InGa3Se4 in Cm, sheet, 2 layers by LDA -> calculated band gap 1.2 eV
monoclinic ordered GeSe₀.₅Te₀.₅ in P2₁/m, freestanding sheet, 1 layer thick by PBEsol -> CBM depth below vacuum 3.4 eV